- aqueous Si-N bond scission in SiF₃-NHSi(NH₂)₃ (a cluster representing silicon nitride) by HF in the presence of H₃O⁺, associative reaction path, 1 M etchant as a preformed complex, 3 added explicit waters: LC-ωPBE-D3(BJ)/SMD//B3LYP-D4 (remark: this method missed its lab check) Gibbs free energy change for forming the third intermediate (adduct) from the isolated reactants at 25 °C -93.9 kJ/mol, free energy ΔG of the fourth reaction intermediate referenced to infinitely separated reactants (adduct, 25 °C) -84.2 kJ/mol, Gibbs free energy of the fifth transition state (Si–N bond cleavage) relative to the separated reactants at 25 °C -73.3 kJ/mol, free energy of the product complex with respect to the isolated reactants at 25 °C -101.9 kJ/mol
- aqueous HF₂⁻-mediated cleavage of Si-O in SiF₃-OAl(OH)₃⁻, a cluster mimicking Al silicate, extra explicit waters: 3, etchant: 1 M, mechanism: associative: r2SCAN-D4/SMD//B3LYP-D4 (remark: this method missed its lab check; continuum solvation is poor at so high a charge; includes the metal's uptake of water; the metal may hold too few waters; forms with a further bridge, which can be much lower, were left out) Gibbs free energy change for forming the third intermediate (adduct) from the isolated reactants at 25 °C -3.4 kJ/mol, fourth transition-state free energy with respect to infinitely separated reactants (silicon–oxygen bond cleavage, 25 °C) 20.7 kJ/mol, free energy of the product complex with respect to the isolated reactants at 25 °C -26.2 kJ/mol
- aqueous-phase reaction of H₂O₂ with the indium silicate model cluster In(OH)₂(H₂O)–OSi(OH)₃ that breaks the In–O bond but preserves the O–O bond, with 3 extra explicit water molecules and 1 M etchant, route where the new group first attaches to the metal: ωB97M-V/SMD//B3LYP-D4 (remark: this method missed its lab check; includes the metal's uptake of water; the metal may hold too few waters; forms with a further bridge, which can be much lower, were left out) ΔG of INT3 vs. separated reactants (bond intact, new ligand other than H2O on the metal, 25 °C) -7.0 kJ/mol, free energy of the product complex with respect to the isolated reactants at 25 °C -13.5 kJ/mol
- the aqueous cleavage of the Ge-O bond of Ge(OH)F2-OSiH3 (a cluster model of SiGe's oxide) by HCl, 3 further explicit waters, etchant at 1 mol/L, its parts already together, associative path: ωB97M-V/C-PCM//B3LYP-D4 (remark: this method missed its lab check) Gibbs free energy change for forming the third intermediate (adduct) from the isolated reactants at 25 °C -6.7 kJ/mol, fourth transition-state free energy with respect to infinitely separated reactants (germanium–oxygen bond cleavage, 25 °C) 11.2 kJ/mol, free energy of the product complex with respect to the isolated reactants at 25 °C 4.7 kJ/mol
- HF₂⁻-mediated Sn–O bond cleavage in the SnF₃-OSi(OH)₃ cluster model of tin silicate in aqueous solution, with 3 extra explicit water molecules and 1 M etchant, route where the new group first attaches to the metal: LC-ωPBE-D3(BJ)/SMD//B3LYP-D4 (remark: this method missed its lab check; includes the metal's uptake of water; the metal may hold too few waters; forms with a further bridge, which can be much lower, were left out) ΔG of INT3 vs. separated reactants (bond intact, new ligand other than H2O on the metal, 25 °C) -151.6 kJ/mol, fourth transition-state free energy with respect to infinitely separated reactants (tin–oxygen bond cleavage, 25 °C) -95.4 kJ/mol, free energy of the product complex with respect to the isolated reactants at 25 °C -160.6 kJ/mol
- hydrolysis of the Si–O bond in the SiO₂ cluster model SiF₃-OSi(OH)₃ by H2O in aqueous solution, associative pathway in pure water, 2 extra explicit H2O: r2SCAN-D4/SMD//B3LYP-D4 (remark: this method missed its lab check) Gibbs free energy change for forming the third intermediate (adduct) from the isolated reactants at 25 °C 18.7 kJ/mol, fourth transition-state free energy with respect to infinitely separated reactants (silicon–oxygen bond cleavage, 25 °C) 27.8 kJ/mol, free energy of the product complex with respect to the isolated reactants at 25 °C 10.5 kJ/mol
- attack of HF₂⁻ on SiF₃-OTi(OH)₃ (a cluster representing titanium silicate) that breaks the Si–O bond in water, extra explicit waters: 3, etchant: 1 M, mechanism: associative: ωB97M-V/C-PCM//B3LYP-D4 (remark: this method missed its lab check; includes the metal's uptake of water; the metal may hold too few waters; forms with a further bridge, which can be much lower, were left out) Gibbs free energy change for forming the third intermediate (adduct) from the isolated reactants at 25 °C -59.5 kJ/mol, fourth transition-state free energy with respect to infinitely separated reactants (silicon–oxygen bond cleavage, 25 °C) -2.4 kJ/mol, free energy of the product complex with respect to the isolated reactants at 25 °C -45.1 kJ/mol
- wet-etch scission of the Si-N bond in the silicon oxynitride cluster Si(OSiH₃)₂(NH₂)-NHSiH₃ by HF plus HCl, associative reaction path, 1 M etchant as a preformed complex, 3 added explicit waters: ωB97M-V/C-PCM//B3LYP-D4 (remark: this method missed its lab check) Gibbs free energy change for forming the third intermediate (adduct) from the isolated reactants at 25 °C -80.1 kJ/mol, fourth transition-state free energy with respect to infinitely separated reactants (silicon–nitrogen bond cleavage, 25 °C) -50.4 kJ/mol, free energy of the product complex with respect to the isolated reactants at 25 °C -105.7 kJ/mol
- aqueous cleavage of the Si-H bond of SiH(NH2)2-H (a cluster model of hydrogen-rich nitride or polysilazane) by F⁻, extra explicit waters: 3, etchant: 1 M, mechanism: associative: ωB97M-V/C-PCM//B3LYP-D4 (remark: this method missed its lab check) ΔG(isolated reactants → IM3) at 25 °C (bond broken and new group on the center in IM3) 23.8 kJ/mol, Gibbs free energy of TS4 (Si–N cleavage and H transfer) relative to the separated reactants at 25 °C 36.0 kJ/mol, free energy of the product complex with respect to the isolated reactants at 25 °C -44.7 kJ/mol
- the aqueous cleavage of the Ge-Ge bond of Ge(OH)2F-GeH3 (a cluster model of germanium) by F⁻, 3 further explicit waters, etchant at 1 mol/L, associative path: r2SCAN-D4/SMD//B3LYP-D4 (remark: this method missed its lab check) ΔG(isolated reactants → IM3) at 25 °C (bond broken and new group on the center in IM3) 96.5 kJ/mol, ΔG(isolated reactants → TS4 with 2 H transfers) at 25 °C 103.3 kJ/mol, free energy of the product complex with respect to the isolated reactants at 25 °C -11.3 kJ/mol
- H₃O⁺-assisted hydrolysis of Si(OH)F₂–OSiH₃ (a cluster mimicking SiO₂) at the Si–O bond in water, extra explicit waters: 2, etchant: 1 M, mechanism: associative: ωB97M-V/SMD//B3LYP-D4 (remark: this method missed its lab check; probably too high, as the hydronium must stay beside the bond) Gibbs free energy change for forming the third intermediate (adduct) from the isolated reactants at 25 °C 67.7 kJ/mol, fourth transition-state free energy with respect to infinitely separated reactants (silicon–oxygen bond cleavage, 25 °C) 69.5 kJ/mol, free energy of the product complex with respect to the isolated reactants at 25 °C 46.7 kJ/mol
- attack of two HF molecules in water that cleaves the Si–O bond of Si(OH)F₂-OSi(OH)₃ (a molecular model of SiO₂), associative reaction path, 1 M etchant as a preformed complex, 3 added explicit waters: LC-ωPBE-D3(BJ)/SMD//B3LYP-D4 (remark: this method missed its lab check) Gibbs free energy change for forming the third intermediate (adduct) from the isolated reactants at 25 °C 3.4 kJ/mol, free energy ΔG of the fourth reaction intermediate referenced to infinitely separated reactants (adduct, 25 °C) -8.4 kJ/mol, Gibbs free energy of the fifth transition state (Si–O bond cleavage) relative to the separated reactants at 25 °C 13.6 kJ/mol, free energy of the product complex with respect to the isolated reactants at 25 °C -0.2 kJ/mol
- attack of H₃PO₄(aq) that breaks the Si–N bond of Si(NH₂)₂F-NHSiH₃ (a cluster representing silicon nitride), extra explicit waters: 6, etchant: 1 M, mechanism: associative: ωB97M-V/SMD//B3LYP-D4 (remark: this method missed its lab check) Gibbs free energy change for forming the third intermediate (adduct) from the isolated reactants at 25 °C -43.9 kJ/mol, ΔG_TS4 relative to the sum of the isolated reactants (H transfer, T = 25 °C) -41.6 kJ/mol, free energy ΔG of the fourth reaction intermediate referenced to infinitely separated reactants (adduct, 25 °C) -56.3 kJ/mol, Gibbs energy change from the separated reactants to the fifth intermediate (adduct) at 25 °C -94.6 kJ/mol, Gibbs free energy of TS6 (Si-N bond cleavage) relative to the separated reactants at 25 °C -63.8 kJ/mol, free energy of the product complex with respect to the isolated reactants at 25 °C -84.6 kJ/mol
- Si–O bond-breaking reaction of SiF₃-OZr(OH)₃ (a molecular model of zirconium silicate) with HF and H₃O⁺ acting together in water, associative reaction path, 1 M etchant as a preformed complex, 3 added explicit waters: ωB97M-V/SMD//B3LYP-D4 (remark: this method missed its lab check; includes the metal's uptake of water; the metal may hold too few waters; forms with a further bridge, which can be much lower, were left out) Gibbs free energy change for forming the third intermediate (adduct) from the isolated reactants at 25 °C -79.9 kJ/mol, Gibbs free energy of TS4 (Si–O cleavage and H transfer) relative to the separated reactants at 25 °C -51.7 kJ/mol, free energy of the product complex with respect to the isolated reactants at 25 °C -74.2 kJ/mol
- attack by two HF(aq) on the SiN_x model cluster Si(NH₂)₂(OH)-N(SiH₃)₂ with rupture of the Si–N bond, associative reaction path, 1 M etchant as a preformed complex, 3 added explicit waters: LC-ωPBE-D3(BJ)/SMD//B3LYP-D4 (remark: this method missed its lab check) Gibbs free energy change for forming the third intermediate (adduct) from the isolated reactants at 25 °C -108.2 kJ/mol, ΔG(isolated reactants → TS4 with 2 H transfers) at 25 °C -37.9 kJ/mol, free energy ΔG of the fourth reaction intermediate referenced to infinitely separated reactants (adduct, 25 °C) -38.5 kJ/mol, free energy ΔG at 25 °C of transition state 5 (transfer of hydrogen) relative to the free reactants -32.7 kJ/mol, Gibbs energy change from the separated reactants to the fifth intermediate (adduct) at 25 °C -39.0 kJ/mol, Gibbs free energy of TS6 (Si-N bond cleavage) relative to the separated reactants at 25 °C -31.4 kJ/mol